Simulation summary

Heusler TiFe2Sn (Fm-3m), Co substituting for Fe, 25% Co / PBE (remark: doubtful: the average over energy may be far from the value at the Fermi level itself, and can even change the other way) / spin polarisation near the Fermi level: 28.88 %